DFT results

ordered Na<sub>0.8</sub>Li<sub>0.2</sub>H [I4/mmm, #139] by PET-MAD-S 1.6 (machine-learned potential) -> bulk elastic modulus 22 GPa
LiCrTiO4 [Imma] by MACE-MPA-0 (machine-learned potential) -> bulk elastic modulus 109 GPa
GaAs (gallium arsenide) [R-3m, #166], lattice parameters set to GaP values by PBE -> bulk elastic modulus 101 GPa [measured: unstrained GaAs (F-43m): bulk modulus 76 GPa (polycrystal, 298 K)]
NiCoOsSi<sub>6</sub> [Imm2, #44] by MACE-MPA-0 (machine-learned potential) -> bulk elastic modulus 170 GPa
VWSi<sub>2</sub> [Pmm2, #25] by PET-OMAD-S (machine-learned potential) -> bulk elastic modulus 201 GPa
ordered Ta<sub>0.5</sub>Nb<sub>0.5</sub>C [Pmm2, #25] by PET-OMat-S (machine-learned potential) -> bulk elastic modulus 269 GPa
cubic indium nitride by PBE+SOC -> bulk elastic modulus 111 GPa [measured: InN (wurtzite, P63mc): bulk modulus 140 GPa (300 K, adiabatic, derived from measured elastic constants)]
Fe2Co3Ni3 [P4mm] by MACE-MPA-0 (machine-learned potential) -> bulk elastic modulus 178 GPa